First-principles data

## tetragonal PdTe (P4<sub>2</sub>/m, No. 84), neutral tellurium on the palladium site (site 2 of 3), 32-atom cell, Te-rich growth conditions
PET-MAD-S 1.6 (machine-learned potential) results
formation energy E<sub>f</sub>: 0.64 eV

## tetragonal W<sub>2</sub>MoGeSi<sub>5</sub> (I4mm, No. 107), neutral molybdenum on the silicon site (site 3 of 5), 36-atom supercell, referenced to the pure elements
DFT (r2SCAN) results
remark: doubtful: it includes the strain energy of another functional's geometry
formation energy E<sub>f</sub>: 3.62 eV

## monoclinic CaBe<sub>2</sub>P<sub>2</sub> (C2/m, No. 12)
DFT-PBE results
remark: doubtful
mean electronic dielectric constant ε<sub>∞</sub>: 9.592
polarization-averaged long-wavelength refractive index: 3.097

## (1 1 0)-oriented tetragonal WGeSi surface (I4mm, No. 107), 4.6 Å slab
vdW-DF results
remark: doubtful: it includes the strain energy of another functional's geometry
E<sub>surf</sub>: 1.61 J/m²